## cubic RbCdF3 (space group Pm-3m), +2.25% shear strain between [001] and [110]
TPSS results
m_e*: 0.44 m₀

## LaLuAl2O6 (space group I-42m)
r2SCAN results
m_e*: 0.69 m₀

## TiSi2O6 (space group C222), +1.5% biaxial strain in the (001) plane
r2SCAN results
remark: doubtful
m_e*: 2.94 m₀

## Ba2SrTi3O9 (space group P4/mmm), -3% uniaxial strain along [100]
PBEsol results
m_e*: 0.57 m₀

## BaPbTi2O6 (space group P4/mmm), on the lattice of SrPbTi2O6
PBE results
remark: doubtful
m_e*: 0.65 m₀

## Sr2ZrSnO6 (space group P4/mmm)
r2SCAN results
m_e*: 0.33 m₀

## SiO2 (space group Ama2), +2% biaxial strain in the (100) plane
WC results
m_e*: 0.56 m₀
experimental value: SiO2 (amorphous): electron mass = 0.5 m_e (film, tunnelling effective mass, thermally grown thin oxide, Fowler-Nordheim tunnelling)

## GaAlP2 (space group P-4m2), -1.6% biaxial strain in the (100) plane
RPBE+D3 results
m_e*: 0.34 m₀

## Zn3Sc2O6 (space group R3m), on the lattice of Zn3In2O6
PBE results
m_e*: 0.32 m₀

## K4ZnP2 (space group C2221), +4.5% biaxial strain in the (001) plane, other dimensions held
TPSS results
m_e*: 0.25 m₀

## rhombohedral double perovskite Ba2BiTaO6, -1% biaxial strain in the (0001) plane
PBE results
m_e*: 0.49 m₀

## MgZn2O3 (space group P3m1)
LDA+U results
m_e*: 0.23 m₀

## MgVAsO6 (space group Cm), at 1.5 GPa
r2SCAN results
remark: doubtful
m_e*: 2.80 m₀

## HfZrO4 (hafnium zirconate) (space group Pc), +3% biaxial strain in the (001) plane, other dimensions held
PBE results
remark: doubtful
m_e*: 1.72 m₀

## In2Al3As5 (space group C2), -1.5% biaxial strain in the (001) plane, other dimensions held
PBEsol results
m_e*: 0.08 m₀

## cubic spinel cadmium indium oxide, +2.25% biaxial strain in the (110) plane
PBE results
m_e*: 0.14 m₀

## HfZr3O8 (space group Pmm2)
PBE results
m_e*: 0.85 m₀

## B6O (space group R-3m)
PBEsol+D3(BJ) results
m_e*: 0.34 m₀

## trigonal lithium metaniobate
PBE results
remark: doubtful
m_e*: 1.37 m₀

## K3NaS2O8 (space group P-3m1), at 5 GPa
PBE results
m_e*: 0.52 m₀

## GeHf5N8 (space group I-4)
PBE results
m_e*: 0.67 m₀

## cubic LaAlO3 (space group Pm-3m), +1.5% biaxial strain in the (111) plane
PBE+D3(BJ) results
m_e*: 0.58 m₀

## CuAlTe2 (copper aluminium ditelluride), atomically thin sheet, +6% uniaxial strain in its plane, at right angles to a shortest lattice vector, other dimensions held
PW91 results
m_e*: 0.20 m₀

## KBaZrNbO6 (space group F-43m), +1.6% biaxial strain in the (001) plane, other dimensions held
PBEsol results
m_e*: 0.49 m₀

## PtSe2 (platinum(IV) selenide), atomically thin sheet, +2.4% uniaxial strain in its plane, at right angles to a shortest lattice vector
PBEsol results
m_e*: 0.28 m₀

## InBN2 (space group P3m1)
vdW-DF results
m_e*: 0.14 m₀

## In4S5Se (space group C2)
PBEsol results
m_e*: 0.07 m₀

## GeSi3O8 (space group Immm)
PBEsol results
m_e*: 0.42 m₀

## Ca2TiGeN4 (space group I-4), -1% biaxial strain in the (001) plane
PBE results
m_e*: 0.90 m₀

## SnSi5C6 (space group Cm), +1.5% uniaxial strain along [001]
PBE results
m_e*: 0.40 m₀

## Sc2InN3 (space group Immm)
GLLB-SC results
m_e*: 0.51 m₀

## Ti2SnSiO8 (space group Pmmm)
PBEsol results
m_e*: 0.77 m₀